DFT results

plutonium germanide PuGe2 (C2/c), +0.75% [001] uniaxial strain; MACE-MPA-0 (machine-learned potential); ΔE vs. the undeformed cell: 0.206 meV/atom; uniaxial tensile stress (negative in compression): 0.309 GPa
2H delafossite copper aluminum oxide, +1.6% [11-20] uniaxial strain; PET-OMat-S (machine-learned potential); ΔE vs. the undeformed cell: 1.948 meV/atom; uniaxial tensile stress (negative in compression): 3.781 GPa
intermetallic Co4Cu3 (I4/mmm), -3% [100] uniaxial strain, lateral dimensions fixed; MACE-MPA-0 (machine-learned potential); ΔE vs. the undeformed cell: 9.698 meV/atom; uniaxial tensile stress (negative in compression): -9.689 GPa
W5Ge3 (I4/mcm), -1% biaxial strain in the (001) plane; MACE-MPA-0 (machine-learned potential); ΔE vs. the undeformed cell: 4.710 meV/atom; average in-plane stress (tensile positive): -5.202 GPa
Pb4Ga4GeS12 (P-421c), +1.2% biaxial strain in the (001) plane; r2SCAN+rVV10; ΔE vs. the undeformed cell: 1.564 meV/atom; average in-plane stress (tensile positive): 0.875 GPa
Cu3AsS4 (I-42m), +2.4% biaxial strain in the (100) plane; PET-OMAD-S (machine-learned potential); ΔE vs. the undeformed cell: 4.935 meV/atom; average in-plane stress (tensile positive): 1.835 GPa
intermetallic YbPt (Pm-3m), (111) plane strained biaxially by -1.2%; HSE; ΔE vs. the undeformed cell: 2.857 meV/atom; average in-plane stress (tensile positive): -1.834 GPa
intermetallic FeNi5 (P4/mmm), (001) plane strained biaxially by +3%; PET-OMat-S (machine-learned potential); ΔE vs. the undeformed cell: 12.11 meV/atom; average in-plane stress (tensile positive): 5.488 GPa
GeBi6Te10 (R-3m), -1.2% biaxial strain in the (0001) plane; r2SCAN+D3(BJ); ΔE vs. the undeformed cell: 2.224 meV/atom; average in-plane stress (tensile positive): -0.862 GPa
Mg2ZnAs2 (Ibam), -3% uniaxial strain along [001]; TM; ΔE vs. the undeformed cell: 3.951 meV/atom; uniaxial tensile stress (negative in compression): -2.225 GPa
Ga2TeSe (P6_3mc), biaxially strained by +1.6% in the (0001) plane, cell otherwise fixed; PET-OMat-S+D3(BJ) (machine-learned potential); ΔE vs. the undeformed cell: 4.171 meV/atom; average in-plane stress (tensile positive): 1.482 GPa
intermetallic YHf2Al4 (I4/mmm), (001) plane strained biaxially by -1.6%; r²SCAN; ΔE vs. the undeformed cell: 7.015 meV/atom; average in-plane stress (tensile positive): -3.391 GPa